With r²SCAN on HSE06 geometries, we obtain for Ta_{i} in 4H-silicon carbide in P6_3mc, #186 (4H polytype, charge 0, spin 1/2, about C3v symmetry, nucleus: C with 4 Si at 1.86 to 1.88 Å, 3.72 Å from the atom with the most spin, mean of 3 alike) (remark: in a test radical the isotropic part was over 25% off the all-electron value) an isotropic ¹³C hyperfine coupling constant of 10.4 MHz and a ¹³C anisotropic hyperfine parameter b (A∥ = a + 2b) of 0.57 MHz.